Calculated properties

According to r2SCAN, substitutional Zn on Ni sites at the Σ3 (112)[1-10] STGB in CsCl-structured NiAl (solute coverage 1.24 atoms/nm²) has a smallest distance between an zinc atom and any nickel atom of 2.41 Å, a smallest distance between an zinc atom and any aluminum atom of 2.53 Å and an extra boundary-normal displacement of the grains compared with the clean boundary (positive = expansion) of 0.01 Å.